Calculated properties

clean (111) surface of iridium, surface Ir atom (bonded to 9 Ir, and to O of the adsorbate; 0.1 Å above the adsorbate-free surface's top heavy atom; one of 2 alike) beside the adsorbed product of the step OMe* → H2C=O* + H* (earlier: OMe is adsorbed alone), surface coverage 0.98 nm⁻² / r2SCAN ΔSCF on r2SCAN+rVV10 geometries (remark: the product may have lower forms) / core-level Ir 4f7/2 binding energy (from the Fermi level, calibrated to one measured line) 60.59 eV / core-level Ir 4f7/2 binding-energy shift (relative to the substrate's own line) -0.21 eV / initial-state part of the Ir 4f7/2 shift (relative to the substrate's own line) -0.24 eV / final-state (screening) part of the Ir 4f7/2 shift (relative to the substrate's own line) 0.03 eV